Formula  System  Functional  Remark  Result
4H-silicon carbide  Pt_i, N↑ − N↓ equivalent to 0 μB at q = +2 and 1 μB at q = +1  HISS  -  mass-weighted displacement ΔQ between the charge states (+2/+1) 2.75 amu^½ Å; largest displacement of an atom between the charge states (+2/+1) 0.32 Å
reaction Sc(CH3CH(CH2)CH3)I2* → Sc(CH3C(CH2)CH3)I2* + H* on Al/Sc-terminated Al3Sc(111)  -  optB88-vdW//rev-vdW-DF2  the same calculation in rev-vdW-DF2 missed its lab check; the barrier may be too low, as DFT didn't follow the whole path  activation barrier from the adsorbed reactant 0.64 eV
amorphous InGaZnO4 of low density (4.75 g/cm³)  Zn atom (with a share of the trapped electrons; neighbours O at 1.83 and 1.87 Å; nearest metal In at 2.59 Å; 2.25 Å from the defect) at an O vacancy (charge 0; the missing O was bonded to 2 In and 1 Zn; nearest metals In at 1.8 Å, Zn at 2.2 Å, In at 2.5 Å, Ga at 3.3 Å and In at 3.6 Å)  LAK on r²SCAN geometries  such values missed their lab check; a learned potential made the glass; includes a lasting rearrangement of the glass; the sign means little, as η is near 1  quadrupole coupling C_Q of ⁶⁷Zn 44.4 MHz; field-gradient asymmetry η 0.89
cleavage of the Si–O bond by H2O2 (O–O bond retained) in water for the Si(OSiH3)2F-OSiH3 cluster model of SiO2  3 additional explicit water molecules, 1 M etchant, associative pathway, not the lowest path found  LC-ωPBE-D3(BJ)/SMD//B3LYP-D4  this method missed its lab check  Gibbs energy barrier at 25 °C (largest rise from the reactants or any minimum reached first) 90.5 kJ/mol